DFT results

wurtzite InP (+6.75% shear strain between [11-20] and [1-100]) was studied in PET-OMat-S (machine-learned potential), where its lowest zone-center optical phonon frequency (negative if imaginary) equals 51.59 1/cm. Within DFT-PBE, WTa2 [I4/mmm, tetragonal] is found to have a calculated energy band gap of 0.0 eV.